DFT results

CoZrRuO6 (P312); r²SCAN+U; net magnetization 0.00 Bohr magnetons per atom
VNi6Al (P4/mmm); DFT-r2SCAN; net magnetization 0.00 Bohr magnetons per atom
CoRhZrTe6 (Pm); r²SCAN+rVV10; net magnetization 0.00 Bohr magnetons per atom
Sn2RuSe6 (P3m1); r²SCAN+rVV10; net magnetization 0.00 Bohr magnetons per atom
RuIrO5 (Cc); r²SCAN+rVV10; net magnetization 0.00 Bohr magnetons per atom
BiMoO4 (I-4m2); r²SCAN+rVV10 (remark: the magnetic order is undecided); net magnetization 0.00 Bohr magnetons per atom
SrTi2H6 (P2_1/c); r²SCAN+rVV10; net magnetization 0.00 Bohr magnetons per atom
Sr2Zn2TiN4 (C2/m); DFT-r2SCAN; net magnetization 0.00 Bohr magnetons per atom
Rb6Ba14P6SI14 (P-3); DFT-r2SCAN; net magnetization 0.00 Bohr magnetons per atom
Ti3VN4 (Pm-3m); r²SCAN-L; net magnetization 0.00 Bohr magnetons per atom
CaZn11 (Pm-3m); DFT-r2SCAN; net magnetization 0.00 Bohr magnetons per atom
WMo2O7 (Pc); r²SCAN+rVV10 (remark: the magnetic order is undecided); net magnetization 0.01 Bohr magnetons per atom
ThCoSn (P-62m); DFT-PBEsol; net magnetization 0.00 Bohr magnetons per atom
HfMoO4 (P-4m2); r²SCAN+U (remark: the magnetic order is undecided); net magnetization 0.33 Bohr magnetons per atom
Tc3Mn2C (P4_132); DFT-r2SCAN; net magnetization 0.00 Bohr magnetons per atom
YTiNb (Pm); DFT-r2SCAN; net magnetization 0.00 Bohr magnetons per atom
CaB2H8 (C2); DFT-r2SCAN; net magnetization 0.00 Bohr magnetons per atom
Ruddlesden–Popper Sr3V2O7 (I4/mmm); r²SCAN+U (remark: the magnetic order is undecided); net magnetization 0.00 Bohr magnetons per atom
La4AsO2 (I4/mmm); r²SCAN+rVV10 (remark: the magnetic order is undecided); net magnetization 0.09 Bohr magnetons per atom
CaMnZnP2 (P2_1/c); DFT-r2SCAN; net magnetization 0.00 Bohr magnetons per atom
SrNbO2 (P-1); DFT-r2SCAN; net magnetization 0.00 Bohr magnetons per atom
Li17Mg5Mn4N16 (P1); r²SCANh (remark: the magnetic order is undecided); net magnetization 0.17 Bohr magnetons per atom
Fe4Al2O9 (P-3c1); DFT-HSE06; net magnetization 0.00 Bohr magnetons per atom
MnFe6In4AlO18 (P1); r²SCAN+U+rVV10; net magnetization 0.00 Bohr magnetons per atom